DFT results

* zinc-blende-type ZnO alloyed with Ti, with cation-site fractions of 2.08% Ti and 2.08% compensating vacancies, fully relaxed Zn₄₆TiO₄₈ supercell, one special quasi-random structure: LDA (remark: not checked against measurements) a-axis lattice constant 4.493 Å
* TiO₂ (anatase, 8 f.u.) with Ga on 1 of the Ti sites and 1 H in interstitial positions, lowest-energy configuration found, zero stress, space group P1, axes of the ideal anatase cell with a ≤ b: LDA (remark: not checked against measurements) a-axis lattice constant 3.725 Å, length of lattice vector b 3.735 Å, c lattice parameter 9.551 Å, volume per formula unit 33.22 Å³, maximum deviation from 90° of the angles between lattice vectors 0.4 °
* polar orthorhombic (Pca21) HfO2 with La on 3.12% of the cation sites and Ta on 3.12% of the cation sites, stress-free, one quasi-random Hf30LaTaO64 cell: r2SCAN+rVV10 (remark: not checked against measurements) a-axis lattice constant 5.245 Å, unit-cell dimension along the b axis 5.037 Å, c-axis lattice constant 5.061 Å
* perovskite SrHfO₃ with 1 Hf replaced by Sc and 1 O by F in a supercell of 8 formula units, most stable configuration found, fully relaxed, P1 symmetry, pseudocubic a ≤ b ≤ c: r2SCAN+rVV10 (remark: not checked against measurements) a-axis lattice constant 4.075 Å, length of lattice vector b 4.075 Å, c lattice parameter 4.076 Å, volume per formula unit 67.67 Å³, ⟨B–X–B⟩ angle (B = octahedral cation, X = bridging anion) 157.2 °, maximum deviation from 90° of the angles between lattice vectors 0.2 °